PET-OMAD-S (machine-learned potential) predicts that K2NiF4-type Sr2MoO4 (P = 4 GPa) has an atomic volume of 13 Å³ per atom.